Simulation summary

crystal & symmetry & case & functional & minimum Zr–B distance at maximum stress among atoms that are neighbors in the unstrained crystal [Å] & max. Zr-B interatomic distance at max. stress (zero-strain neighbor list) [Å] & minimum B–B distance at maximum stress among atoms that are neighbors in the unstrained crystal [Å] & maximum B-B distance at maximum stress among pairs that are neighbors at zero strain [Å] \\
\hline
ZrB$_2$ & P6/mmm & AlB$_2$-type phase, under pure shear stress on (10$\bar{1}$0) along [0001] & r2SCAN meta-GGA & 2.33 & 2.96 & 1.83 & 2.11 \\